DFT results

In0.3125Al0.125Ga0.5625N/Al0.3125Ga0.6875N on ZnO(10−10) | HSE06 with spin–orbit coupling (remark: this method failed a lab check: barrier for holes) | ΔEv (In0.3125Al0.125Ga0.5625N relative to Al0.3125Ga0.6875N): 0.317 eV
R-3m KErS2(10-14)/Fm-3m SrF2(110) junction, lattice match 2 | r²SCAN+rVV10 with HSE06 band edges (remark: 4f levels left out) | ΔEv (KErS2 relative to SrF2): 4.86 eV | ΔEc (KErS2 relative to SrF2): -1.02 eV